Simulation summary

Q: What does PBE0-D3(BJ) give for the gas-phase reaction Ti(OtBu)4 + SiH4 → TiH(OtBu)3 + SiH3(OtBu) (remark: not checked against measurements)?
A: The heat of reaction at 298 K (ΔH, negative if exothermic) is 77.8 kJ/mol and the reaction entropy at 298 K and 1 bar is 37 J/(mol K).

Q: What does PBE0-D3(BJ) on r2SCAN+rVV10 geometries give for the reaction Si-C + H2 → Si-H + H-C of one molecule with one Si-C bond in hydrogenated amorphous silicon carbon nitride (SiCN:H) with 39 at.% H (model composition Si36N22C28H54) (for a representative 1.89 Å bond between the Si under attack (bound to 1 N, 3 C) and the leaving-group C (bound to 4 Si, at 89°, 104° and 132° to the bond)) (remark: the same calculation in r2SCAN+rVV10 missed its lab check on reaction energies; the glass is a bond-switching model)?
A: The ΔrE relative to the infinitely separated molecule and glass, negative if exoergic is 1.75 eV.

Task: estimate the LAK ΔSCF on r2SCAN geometries result for an O atom (neighbours Ga at 1.83 Å (which has 4 O), Zn at 1.98 Å (4 O), In at 2.16 Å (5 O), In at 2.57 Å (5 O); 3.87 Å from the defect) at an O vacancy (charge +2; the missing O was bonded to 3 In and 1 Zn; nearest metals Zn at 1.9 Å, In at 2.3 Å, In at 2.4 Å, In at 2.6 Å and In at 3.4 Å) in amorphous In-Ga-Zn oxide (In:Ga:Zn = 3:1:2) (remark: not checked against measurements; a learned potential made the glass; includes a lasting rearrangement of the glass; without the cell's charged background, about 0.2 eV higher per unit of positive charge).
Answer: oxygen 1s core-level binding energy minus its mean value in the film without defects 0.46 eV

Q: What does CCSD(T)//ωB97X-D3(BJ) give for gaseous SbH2(OiPr) (name: dihydrido(isopropoxo)antimony) (remark: not checked against measurements; the ion is at best metastable)?
A: The IE_ad is 8.79 eV.

Task: estimate the RPBE on r2SCAN geometries result for W interstitial in a-Ru70Ta30 (geometry-optimized from the largest cavities, site average) (remark: not checked against measurements; a learned potential made the glass).
Answer: dissolution energy relative to bulk W 0.28 eV

Task: estimate the r2SCAN on HSE06 geometries result for a complex of a C-for-O substitution and a C-for-O substitution (C(O)–C(O)) in monoclinic hafnium oxide (charge state +1, total spin 1/2, O sites with CN = 3 (avg. O–Hf 2.08 Å) and CN = 3 (avg. 2.08 Å), point group ≈ C1).
Answer: total spin population on the C atoms 0.52 electrons, total spin population on the Hf atoms 0.30 electrons and total spin population on the O atoms 0.18 electrons

Q: What does ωB97X-D3(BJ) give for gaseous CHF2I⁺ (doublet, cation of: difluoroiodomethane)?
A: The H–C–I interatomic angle is 103 °.

Q: What does binary-encounter-Bethe (BEB) theory on Hartree-Fock orbitals with an ωB97M-V threshold give for gaseous AsH2(SiH3) (name: (silyl)arsine) (remark: not checked against measurements)?
A: The electron-impact ionisation rate coefficient for Maxwellian electrons at kT = 2 eV is 3.2e-16 m³/s, the electron-impact ionisation rate coefficient for Maxwellian electrons at kT = 3 eV is 2.5e-15 m³/s, the electron-impact ionisation rate coefficient for Maxwellian electrons at kT = 5 eV is 1.6e-14 m³/s and the electron-impact ionisation rate coefficient for Maxwellian electrons at kT = 10 eV is 7.5e-14 m³/s.

Task: estimate the r2SCAN-D4//ωB97X-D3(BJ) result for the gas-phase dissociative ionization e⁻ + GeMe2Cl → GeMe2⁺ + Cl + 2 e⁻ (remark: not checked against measurements).
Answer: thermochemical onset at 0 K 11.09 eV

Task: estimate the PBEsol ΔSCF on r2SCAN+rVV10 geometries result for a Sn atom (bonded to 4 N, and to O and Ir of the surface) of intact adsorbed Sn(NMe2)4 on 0.25 ML O(fcc)/Ir(111)-(2×2) (θ = 0.98 nm⁻²) (remark: its lab check passed, but had no case like this; partly dissociated, with a bond stretched by over 18%; its calibration, in a metal, may not carry over).
Answer: EB(Sn 3d5/2) (EF = 0, calibrated to one experimental line) 485.23 eV

Task: estimate the optB88-vdW on rev-vdW-DF2 geometries result for an ordered monolayer of the thiol C11H24S (R-SH → RS* + ½ H2, R = undecyl) on bare Pt(111) (remark: this kind of calculation missed its lab check).
Answer: most stable coverage by energy per molecule (among 3.75, 4.28 and 5) 3.75 molecules/nm²

Task: estimate the GGA-PBEsol result for the perovskite phase of BaZrO3 ((111) epilayer, in-plane strain +2%, space group R-3c, pseudocubic a ≤ b ≤ c, monodomain, strain clamped, T = 0 K) (remark: not checked against measurements).
Answer: mean zero-frequency dielectric permittivity ε(0) 71.7, static dielectric constant perpendicular to the film 62.4, static k-value in the a direction 71.7, static dielectric constant along b 71.7 and static relative permittivity along the c axis 71.8

Q: What does ωB97M-V/SMD//B3LYP-D4 give for the splitting of the silicon model compound Si(OH)3-SiH3 at the Si-Si bond by HF in water (no further explicit waters, etchant at 1 mol/L, direct path with no adduct) (remark: this method missed its lab check; the change with temperature is unreliable)?
A: The free energy of activation ΔG_act (80 °C, max. rise from reactants or any prior minimum) is 169.7 kJ/mol and the base-10 logarithm of the per-bond Eyring rate in s⁻¹ at 80 °C and an etchant concentration of 1 mol L⁻¹ is -12.2.

Task: estimate the r2SCAN+rVV10 on r2SCAN geometries result for (111) cleavage through a layer of substitutional Zn on Cu sites in copper (Cu) (Fm-3m, cubic) (1 Zn per 4 primitive in-plane unit cells (planar density 4.52 × 10¹⁴ cm⁻²), electrically neutral cell, fracture plane between layers initially 2.06 Å apart) (remark: the same calculation in r2SCAN missed its lab check).
Answer: change in relaxed work of separation per Zn atom (bulk-to-surface segregation energy, negative if embrittling) -0.29 eV and relative change in relaxed W_sep vs. the pure crystal -5.6 %

Task: estimate the r2SCAN ΔSCF on r2SCAN+rVV10 geometries result for an O atom (in O3Ru; bonded to Ru, and to 2 Ni of the surface) of reacted RuO4 (split into O3Ru (on Ni and Si) and O (on Si)) on bare NiSi(010), in the setting Pnma, whose b is the shortest axis (coverage 0.89 per nm²) (remark: its lab check passed, but had no case like this; the thin slab distorts; the surface is metastable, as it has a lower form; other products may be lower).
Answer: EB(O 1s) (EF = 0, calibrated to one experimental line) 529.65 eV

Q: What does r2SCAN ΔSCF give for an O atom (neighbours Ga at 1.80 Å (which has 4 O), Zn at 1.96 Å (4 O), In at 2.16 Å (6 O); H at 2.27 Å; 2.28 Å from the defect) at interstitial H (charge -1; as H on metal; nearest metals In at 1.8 Å, In at 2.0 Å, Ga at 2.8 Å, In at 3.1 Å and Zn at 3.2 Å) in amorphous phase of In-Ga-Zn-O with 2:2:1 cation stoichiometry (remark: not checked against measurements; a learned potential made the glass; usually not the lowest form at this charge; without the cell's charged background, about 0.2 eV higher per unit of positive charge)?
A: The oxygen 1s core-level binding energy minus its mean value in the film without defects is -0.28 eV.

Q: What does r2SCAN+rVV10 give for the band of the O-C stretch of CH3 bonded to O (mixed with the bend of OH bonded to two Al and Hf; one mode per cell) at the reacting site after the step O-H* + Hf(MeCp)2Me(OMe) → O-Hf(MeCp)2(OMe)* + CH4 on hydroxyl-covered (0001) face of alpha-Al2O3 with 15.3 bridged OH groups/nm² (cell area 1.4 nm²) (remark: such values missed their lab check in r2SCAN+rVV10; the product may have lower forms)?
A: The harm. freq. is 1127 cm^-1.

Q: What does rev-vdW-DF2 give for one magnesium atom incorporated on the iridium sublattice of IrAl at 2.3 Å below the Al/Ir-terminated (110) face (remark: this method missed its lab check on pure metals)?
A: The substitutional formation energy E_form (Mg supplied by solid magnesium, Ir removed to solid iridium) is 1.17 eV and the segregation energy ΔE_seg referenced to a like site 4.4 Å beneath the surface (negative values favour this site) is -0.68 eV.

Q: What does scalar-relativistic MP2 give for the He + La system (two neutral atoms in free space) (lowest state found, E(AB) − E(A) − E(B)) (remark: not checked against measurements)?
A: The pair interaction energy at an interatomic distance of 0.1 Å is 7567.8 eV, the pair interaction energy at an interatomic distance of 0.125 Å is 5247.5 eV, the pair interaction energy at an interatomic distance of 0.15 Å is 3847.7 eV, the pair interaction energy at an interatomic distance of 0.2 Å is 2284.4 eV, the pair interaction energy at an interatomic distance of 0.25 Å is 1449.9 eV and the pair interaction energy at an interatomic distance of 0.3 Å is 964.9 eV.

Q: What does PBE0-D3(BJ)//ωB97X-D3(BJ) give for the gas-phase oxidative addition Ru(Me-amd)2(CO) + H2O → RuH(Me-amd)2(OH)(CO) (Me-amd: N,N'-dimethylacetamidinate) (remark: the same calculation in ωB97M-V missed its lab check on activation energies; part of the path wasn't followed, so the barrier may be higher)?
A: The ΔH‡(298 K) relative to separated reactants on the singlet surface is 81.8 kJ/mol.

Q: What does r2SCAN with HSE06 band edges give for interstitial F in rutile TiO2 (P42/mnm) (in the growth that favours it most, with chemical potentials relative to the elements of -2.72 eV for F) (remark: a lower state may be missing; the guest may have taken a host atom's site; not checked against measurements)?
A: The E_form at the VBM (q = +1) is 1.12 eV and the formation energy (EF = Eg/2) is 2.81 eV.

Q: What does scalar-relativistic LDA give for the Si + Bi system (two neutral atoms in free space) (lowest-energy electronic solution found, classical scattering integral over the repulsive part of the pair potential, energy as ECM) (remark: not checked against measurements)?
A: The momentum transfer cross-section σmt at a collision energy of 100 eV is 4.30 Å², the momentum transfer cross-section σmt at a collision energy of 300 eV is 2.64 Å², the momentum transfer cross-section σmt at a collision energy of 1000 eV is 1.41 Å² and the momentum transfer cross-section σmt at a collision energy of 3000 eV is 0.704 Å².

Q: What does LAK on r2SCAN geometries give for a Ga atom (neighbours O at 1.83, 1.83, 1.91, 2.06 and 2.12 Å; nearest metal Ga at 3.11 Å; 5.07 Å from the defect) at an O vacancy holding one H (charge 0; as H on metal; the missing O was bonded to 3 Ga; nearest metals Ga at 1.6 Å, Ga at 2.0 Å, Ga at 2.1 Å, Ga at 3.3 Å and Ga at 3.4 Å) in amorphous Ga2O3 (a-Ga2O3) (remark: a learned potential made the glass; this form is never the stable one in HSE06)?
A: The s-projected atomic spin population (PAW sphere) is 0.004 electrons, the on-site p spin magnetisation within the PAW radius is 0.003 electrons and the d contribution to the atomic spin moment inside the PAW sphere is 0.001 electrons.

Q: What does ωB97M-V//ωB97X-D3(BJ) give for the gas-phase dissociation Hf(NMe2)2(OEt)⁺ → Hf(NMe2)2 + OEt⁺ (rearranged) (remark: not checked against measurements)?
A: The dissociation energy at 0 K is 5.69 eV.